Calculated properties

* diamond-structure Si (Fd-3m) in which C replaces 1.85% of the atoms (N_C = 9.2×10²⁰ cm⁻³), without spin-orbit coupling, periodic arrangement of neutral dopant atoms, undoped bulk r2SCAN cell dimensions: r2SCAN (remark: not checked against measurements) doping-induced valence band edge shift (aligned at the host cores) 0.006 eV, valence-band-edge spectral weight after doping 96 %, VBM weight on C 1.3 %, shift of the conduction band minimum on doping, referenced to the host atomic cores -0.009 eV, retained spectral weight at the conduction band minimum (CBM) 91 %, C share of the CB edge 3.1 %
* ZnO (P63mc) with I on 2.78% of the O sites (1.2×10²¹ cm⁻³), periodic array of neutral dopants, at the undoped r2SCAN lattice, no spin-orbit coupling: TASK on r²SCAN geometries (remark: not checked against measurements) doping-induced valence band edge shift (aligned at the host cores) 0.027 eV, valence-band-edge spectral weight after doping 90 %, VBM weight on I 1.8 %, shift of the conduction band minimum on doping, referenced to the host atomic cores -0.031 eV, retained spectral weight at the conduction band minimum (CBM) 95 %, I share of the CB edge 1.1 %
* Bi-doped SiGe (F-43m, 8.7×10²⁰ cm⁻³, 3.7% of Ge sites substituted), chemically ordered alloy, periodic neutral impurities, r2SCAN lattice of the undoped host, spin-orbit coupling neglected: r2SCAN (remark: not checked against measurements) doping-induced valence band edge shift (aligned at the host cores) -0.029 eV, valence-band-edge spectral weight after doping 99 %, VBM weight on Bi 3.3 %, shift of the conduction band minimum on doping, referenced to the host atomic cores -0.082 eV, retained spectral weight at the conduction band minimum (CBM) 95 %, Bi share of the CB edge 5.0 %
* Si3Ge (P-4m2) with Sb on 0.694% of the Si sites (2.5×10²⁰ cm⁻³), ordered alloy, periodic array of neutral dopants, site beside 2 Si and 2 Ge, at the undoped r2SCAN lattice, site symmetry mm2, no spin-orbit coupling: LAK on r²SCAN geometries (remark: not checked against measurements; another form is close in energy, and other methods may prefer it) doping-induced valence band edge shift (aligned at the host cores) -0.012 eV, valence-band-edge spectral weight after doping 99 %, VBM weight on Sb 0.7 %, shift of the conduction band minimum on doping, referenced to the host atomic cores -0.027 eV, retained spectral weight at the conduction band minimum (CBM) 100 %, Sb share of the CB edge 1.5 %
* Zn-site-doped ZnO (P63mc, [B]/([B]+[Zn]) = 2.78%, N_B = 1.2×10²¹ cm⁻³), without spin-orbit coupling, periodic arrangement of neutral dopant atoms, undoped bulk r2SCAN cell dimensions: r2SCAN (remark: not checked against measurements) doping-induced valence band edge shift (aligned at the host cores) -0.043 eV, valence-band-edge spectral weight after doping 85 %, VBM weight on B 0.0 %, shift of the conduction band minimum on doping, referenced to the host atomic cores -0.092 eV, retained spectral weight at the conduction band minimum (CBM) 97 %, B share of the CB edge 0.8 %
* B-doped SiGe (F-43m, 8.7×10²⁰ cm⁻³, 3.7% of Ge sites substituted), chemically ordered alloy, periodic neutral impurities, r2SCAN lattice of the undoped host, spin-orbit coupling neglected: HSE06 on r²SCAN geometries (remark: not checked against measurements) doping-induced valence band edge shift (aligned at the host cores) 0.104 eV, valence-band-edge spectral weight after doping 99 %, VBM weight on B 1.7 %, shift of the conduction band minimum on doping, referenced to the host atomic cores 0.045 eV, retained spectral weight at the conduction band minimum (CBM) 98 %, B share of the CB edge 0.5 %
* monoclinic β polymorph of Ga2O3 (C2/m) with Ga-site Ta doping (site fraction 4.17%, dopant density 1.6×10²¹/cm³), periodic neutral impurity centers, 6 O in the first coordination shell, pristine r2SCAN lattice vectors, non-SOC calculation: TASK on r²SCAN geometries (remark: not checked against measurements; dopant states pin the Fermi level, so the carrier count is an estimate) doping-induced valence band edge shift (aligned at the host cores) -0.079 eV, valence-band-edge spectral weight after doping 95 %, VBM weight on Ta 0.0 %, minority-spin VBM minus majority-spin VBM -0.001 eV, shift of the conduction band minimum on doping, referenced to the host atomic cores 0.048 eV, retained spectral weight at the conduction band minimum (CBM) 73 %
* Si (Fd-3m) substitutionally doped with 1.5×10²¹ cm⁻³ Al (3.12 at.%), without spin-orbit coupling, periodic arrangement of neutral dopant atoms, undoped bulk r2SCAN cell dimensions: TASK on r²SCAN geometries (remark: not checked against measurements) doping-induced valence band edge shift (aligned at the host cores) 0.216 eV, valence-band-edge spectral weight after doping 93 %, VBM weight on Al 4.6 %, shift of the conduction band minimum on doping, referenced to the host atomic cores 0.110 eV, retained spectral weight at the conduction band minimum (CBM) 98 %, Al share of the CB edge 1.9 %
* InP (F-43m) at 6.25% Bi occupancy of the P site (1.2×10²¹ Bi atoms per cm³), periodic dopant array, charge state q = 0, cell fixed to the undoped r2SCAN+rVV10 lattice, no SOC: LAK on r²SCAN geometries (remark: not checked against measurements) doping-induced valence band edge shift (aligned at the host cores) 0.237 eV, valence-band-edge spectral weight after doping 81 %, VBM weight on Bi 16 %, shift of the conduction band minimum on doping, referenced to the host atomic cores 0.012 eV, retained spectral weight at the conduction band minimum (CBM) 92 %, Bi share of the CB edge 1.7 %
* Sn-doped SiGe (F-43m, 3.7×10²⁰ cm⁻³, 1.56% of Ge sites substituted), chemically ordered alloy, periodic neutral impurities, r2SCAN lattice of the undoped host, spin-orbit coupling neglected: r2SCAN (remark: not checked against measurements) doping-induced valence band edge shift (aligned at the host cores) 0.013 eV, valence-band-edge spectral weight after doping 99 %, VBM weight on Sn 1.7 %, shift of the conduction band minimum on doping, referenced to the host atomic cores 0.001 eV, retained spectral weight at the conduction band minimum (CBM) 99 %, Sn share of the CB edge 0.8 %
* 2H-MoS2 (P63/mmc) with P on 6.25% of the S sites (2.3×10²¹ cm⁻³), bulk layered crystal, periodic array of neutral dopants, at the undoped r2SCAN+rVV10 lattice, no spin-orbit coupling: r²SCAN on r²SCAN+rVV10 geometries (remark: not checked against measurements) doping-induced valence band edge shift (aligned at the host cores) 0.302 eV, valence-band-edge spectral weight after doping 82 %, VBM weight on P 12 %, shift of the conduction band minimum on doping, referenced to the host atomic cores 0.052 eV, retained spectral weight at the conduction band minimum (CBM) 92 %, P share of the CB edge 0.6 %
* SnO2 (P42/mnm) with F on 1.04% of the O sites (5.7×10²⁰ cm⁻³), periodic array of neutral dopants, at the undoped r2SCAN lattice, no spin-orbit coupling: r2SCAN (remark: not checked against measurements) doping-induced valence band edge shift (aligned at the host cores) -0.019 eV, valence-band-edge spectral weight after doping 97 %, VBM weight on F 0.0 %, shift of the conduction band minimum on doping, referenced to the host atomic cores -0.057 eV, retained spectral weight at the conduction band minimum (CBM) 99 %, F share of the CB edge 0.2 %
* P-substituted 3C-SiC (F-43m, 0.926% of the C sublattice, dopant concentration 4.5×10²⁰ cm⁻³), without spin-orbit coupling, periodic arrangement of neutral dopant atoms, undoped bulk r2SCAN cell dimensions: LAK on r²SCAN geometries (remark: not checked against measurements) doping-induced valence band edge shift (aligned at the host cores) -0.007 eV, valence-band-edge spectral weight after doping 99 %, VBM weight on P 1.0 %, shift of the conduction band minimum on doping, referenced to the host atomic cores -0.056 eV, retained spectral weight at the conduction band minimum (CBM) 99 %, P share of the CB edge 1.2 %
* hexagonal 2H-WS2 (P63/mmc) with S sites 2.08% occupied by Cl (7.7×10²⁰ dopants/cm³), bulk layered structure, periodically repeated neutral impurities, r2SCAN+rVV10 lattice of the pure host, spin-orbit coupling not included: TASK on r²SCAN+rVV10 geometries (remark: not checked against measurements; its carriers are neither clearly free nor bound) doping-induced valence band edge shift (aligned at the host cores) -0.031 eV, valence-band-edge spectral weight after doping 99 %, VBM weight on Cl 0.2 %, minority-spin VBM minus majority-spin VBM 0.024 eV
* Si3Ge (P-4m2) with B on 4.17% of the Si sites (1.5×10²¹ cm⁻³), ordered alloy, periodic array of neutral dopants, site beside 4 Si, at the undoped r2SCAN lattice, site symmetry -42m, no spin-orbit coupling: LAK on r²SCAN geometries (remark: not checked against measurements; another form is close in energy, and other methods may prefer it) doping-induced valence band edge shift (aligned at the host cores) 0.155 eV, valence-band-edge spectral weight after doping 99 %, VBM weight on B 3.6 %, shift of the conduction band minimum on doping, referenced to the host atomic cores 0.057 eV, retained spectral weight at the conduction band minimum (CBM) 99 %, B share of the CB edge 0.0 %
* W-substituted InGaZnO4 (R3m, 11.1% of the Ga sublattice, 1.4×10²¹ cm⁻³), crystalline, Ga and Zn in distinct layers, ordered neutral dopants, lattice constants fixed at pristine r2SCAN values, dopant site symmetry m, SOC neglected: TASK on r²SCAN geometries (remark: not checked against measurements; another form is close in energy, and other methods may prefer it) doping-induced valence band edge shift (aligned at the host cores) -0.066 eV, valence-band-edge spectral weight after doping 95 %, VBM weight on W 0.5 %, minority-spin VBM minus majority-spin VBM 0.020 eV, shift of the conduction band minimum on doping, referenced to the host atomic cores -0.023 eV, retained spectral weight at the conduction band minimum (CBM) 98 %
* Ga-site-doped GaN (P63mc, [Zn]/([Zn]+[Ga]) = 6.25%, N_Zn = 2.7×10²¹ cm⁻³), without spin-orbit coupling, periodic arrangement of neutral dopant atoms, undoped bulk r2SCAN cell dimensions: TASK on r²SCAN geometries (remark: not checked against measurements) doping-induced valence band edge shift (aligned at the host cores) 0.277 eV, valence-band-edge spectral weight after doping 66 %, VBM weight on Zn 10 %, minority-spin VBM minus majority-spin VBM 0.200 eV, shift of the conduction band minimum on doping, referenced to the host atomic cores 0.121 eV, retained spectral weight at the conduction band minimum (CBM) 99 %
* hexagonal 2H-MoS2 (P63/mmc) with S sites 1% occupied by P (3.7×10²⁰ dopants/cm³), bulk layered structure, periodically repeated neutral impurities, r2SCAN+rVV10 lattice of the pure host, spin-orbit coupling not included: TASK on r²SCAN+rVV10 geometries (remark: not checked against measurements) doping-induced valence band edge shift (aligned at the host cores) 0.055 eV, valence-band-edge spectral weight after doping 96 %, VBM weight on P 2.1 %, shift of the conduction band minimum on doping, referenced to the host atomic cores 0.011 eV, retained spectral weight at the conduction band minimum (CBM) 98 %, P share of the CB edge 0.1 %
* Ge-substituted InGaZnO4 (R3m, 11.1% of the Zn sublattice, 1.4×10²¹ cm⁻³), non-SOC calculation, crystal with distinct Ga and Zn layers, ordered array of charge-neutral dopants, undoped lattice constants from r2SCAN: TASK on r²SCAN geometries (remark: not checked against measurements) doping-induced valence band edge shift (aligned at the host cores) -0.175 eV, valence-band-edge spectral weight after doping 73 %, VBM weight on Ge 0.1 %, shift of the conduction band minimum on doping, referenced to the host atomic cores -0.265 eV, retained spectral weight at the conduction band minimum (CBM) 96 %, Ge share of the CB edge 2.7 %
* hexagonal 2H-WS2 (P63/mmc) with W sites 3.12% occupied by Nb (5.7×10²⁰ dopants/cm³), bulk layered structure, periodically repeated neutral impurities, r2SCAN+rVV10 lattice of the pure host, spin-orbit coupling not included: TASK on r²SCAN+rVV10 geometries (remark: not checked against measurements) doping-induced valence band edge shift (aligned at the host cores) 0.070 eV, valence-band-edge spectral weight after doping 97 %, VBM weight on Nb 3.1 %, shift of the conduction band minimum on doping, referenced to the host atomic cores 0.025 eV, retained spectral weight at the conduction band minimum (CBM) 97 %, Nb share of the CB edge 0.6 %
* InAs (F-43m) with Sn on 6.25% of the In sites (1.1×10²¹ cm⁻³), periodic array of neutral dopants, at the undoped r2SCAN+rVV10 lattice, no spin-orbit coupling: HSE06 on r²SCAN geometries (remark: not checked against measurements) doping-induced valence band edge shift (aligned at the host cores) -0.074 eV, valence-band-edge spectral weight after doping 99 %, VBM weight on Sn 1.1 %, shift of the conduction band minimum on doping, referenced to the host atomic cores -0.203 eV, retained spectral weight at the conduction band minimum (CBM) 97 %, Sn share of the CB edge 4.5 %
* 4H-SiC (P63mc) with Te on 2.08% of the Si sites (1.0×10²¹ cm⁻³), periodic array of neutral dopants, site beside 4 C (hexagonal), at the undoped r2SCAN lattice, site symmetry 3m, no spin-orbit coupling: TASK on r²SCAN geometries (remark: not checked against measurements; another form is close in energy, and other methods may prefer it) doping-induced valence band edge shift (aligned at the host cores) -0.039 eV, valence-band-edge spectral weight after doping 98 %, VBM weight on Te 0.6 %
* Sb-doped SiGe (F-43m, 7.3×10²⁰ cm⁻³, 3.12% of Ge sites substituted), chemically ordered alloy, periodic neutral impurities, r2SCAN lattice of the undoped host, spin-orbit coupling neglected: LAK on r²SCAN geometries (remark: not checked against measurements) doping-induced valence band edge shift (aligned at the host cores) -0.046 eV, valence-band-edge spectral weight after doping 100 %, VBM weight on Sb 2.4 %, shift of the conduction band minimum on doping, referenced to the host atomic cores -0.060 eV, retained spectral weight at the conduction band minimum (CBM) 99 %, Sb share of the CB edge 4.8 %
* SnO2 (P42/mnm) with Mo on 3.12% of the Sn sites (8.6×10²⁰ cm⁻³), periodic array of neutral dopants, at the undoped r2SCAN lattice, no spin-orbit coupling: r2SCAN (remark: not checked against measurements; dopant states pin the Fermi level, so the carrier count is an estimate) doping-induced valence band edge shift (aligned at the host cores) -0.004 eV, valence-band-edge spectral weight after doping 100 %, VBM weight on Mo 0.0 %, minority-spin VBM minus majority-spin VBM 0.004 eV, shift of the conduction band minimum on doping, referenced to the host atomic cores 0.107 eV, retained spectral weight at the conduction band minimum (CBM) 96 %
* hexagonal 2H-MoSe2 (P63/mmc) with Se sites 2.08% occupied by As (6.7×10²⁰ dopants/cm³), bulk layered structure, periodically repeated neutral impurities, r2SCAN+rVV10 lattice of the pure host, spin-orbit coupling not included: TASK on r²SCAN+rVV10 geometries (remark: not checked against measurements) doping-induced valence band edge shift (aligned at the host cores) 0.089 eV, valence-band-edge spectral weight after doping 94 %, VBM weight on As 3.1 %, shift of the conduction band minimum on doping, referenced to the host atomic cores 0.024 eV, retained spectral weight at the conduction band minimum (CBM) 98 %, As share of the CB edge 0.1 %
* monoclinic β polymorph of Ga2O3 (C2/m) with O-site Cl doping (site fraction 2.78%, dopant density 1.6×10²¹/cm³), dopants: neutral and periodic, site neighbors: 3 Ga (1 tetrahedral), lattice: undoped r2SCAN, site symmetry: m, SOC: off: r2SCAN (remark: not checked against measurements) doping-induced valence band edge shift (aligned at the host cores) -0.006 eV, valence-band-edge spectral weight after doping 94 %, VBM weight on Cl 2.6 %, shift of the conduction band minimum on doping, referenced to the host atomic cores -0.010 eV, retained spectral weight at the conduction band minimum (CBM) 97 %, Cl share of the CB edge 1.2 %
* Si-doped GaAs (F-43m, 6.9×10²⁰ cm⁻³, 3.12% of Ga sites substituted), without spin-orbit coupling, periodic arrangement of neutral dopant atoms, undoped bulk r2SCAN cell dimensions: r2SCAN (remark: not checked against measurements) doping-induced valence band edge shift (aligned at the host cores) -0.059 eV, valence-band-edge spectral weight after doping 99 %, VBM weight on Si 0.4 %, shift of the conduction band minimum on doping, referenced to the host atomic cores -0.108 eV, retained spectral weight at the conduction band minimum (CBM) 91 %, Si share of the CB edge 3.8 %
* hexagonal 2H-WS2 (P63/mmc) with S sites 1% occupied by As (3.7×10²⁰ dopants/cm³), bulk layered structure, periodically repeated neutral impurities, r2SCAN+rVV10 lattice of the pure host, spin-orbit coupling not included: r²SCAN on r²SCAN+rVV10 geometries (remark: not checked against measurements) doping-induced valence band edge shift (aligned at the host cores) 0.041 eV, valence-band-edge spectral weight after doping 98 %, VBM weight on As 1.2 %, shift of the conduction band minimum on doping, referenced to the host atomic cores 0.012 eV, retained spectral weight at the conduction band minimum (CBM) 99 %, As share of the CB edge 0.2 %
* crystalline Si3Ge (P-4m2) with 2.5×10²⁰ cm⁻³ of Bi impurities at 2.08% Ge-site occupancy, chemically ordered alloy, periodic neutral impurities, r2SCAN lattice of the undoped host, spin-orbit coupling neglected: TASK on r²SCAN geometries (remark: not checked against measurements) doping-induced valence band edge shift (aligned at the host cores) -0.010 eV, valence-band-edge spectral weight after doping 100 %, VBM weight on Bi 0.8 %, shift of the conduction band minimum on doping, referenced to the host atomic cores -0.115 eV, retained spectral weight at the conduction band minimum (CBM) 92 %, Bi share of the CB edge 5.1 %
* β-Ga2O3 (C2/m) with Ta on 8.33% of the Ga sites (3.2×10²¹ cm⁻³), periodic array of neutral dopants, site beside 6 O, at the undoped r2SCAN lattice, no spin-orbit coupling: TASK on r²SCAN geometries (remark: not checked against measurements; dopant states pin the Fermi level, so the carrier count is an estimate) doping-induced valence band edge shift (aligned at the host cores) -0.128 eV, valence-band-edge spectral weight after doping 96 %, VBM weight on Ta 0.2 %, minority-spin VBM minus majority-spin VBM 0.002 eV, shift of the conduction band minimum on doping, referenced to the host atomic cores 0.010 eV, retained spectral weight at the conduction band minimum (CBM) 60 %
* diamond-structure Ge (Fd-3m) in which N replaces 0.463% of the atoms (N_N = 2.0×10²⁰ cm⁻³), regularly spaced neutral dopants, constrained to the pristine r2SCAN cell, no SO coupling, CBM assigned to the L point: r2SCAN (remark: not checked against measurements) doping-induced valence band edge shift (aligned at the host cores) -0.024 eV, valence-band-edge spectral weight after doping 97 %, VBM weight on N 0.6 %, shift of the conduction band minimum on doping, referenced to the host atomic cores 0.025 eV, retained spectral weight at the conduction band minimum (CBM) 88 %, N share of the CB edge 0.6 %
* Zn-site-doped ZnO (P63mc, [Sb]/([Sb]+[Zn]) = 2.78%, N_Sb = 1.2×10²¹ cm⁻³), non-SOC calculation, ordered array of charge-neutral dopants, undoped r2SCAN cell parameters, dopant point group 3m: r2SCAN (remark: not checked against measurements; another form is close in energy, and other methods may prefer it) doping-induced valence band edge shift (aligned at the host cores) 0.041 eV, valence-band-edge spectral weight after doping 80 %, VBM weight on Sb 0.0 %, shift of the conduction band minimum on doping, referenced to the host atomic cores 0.460 eV, retained spectral weight at the conduction band minimum (CBM) 64 %, Sb share of the CB edge 12 %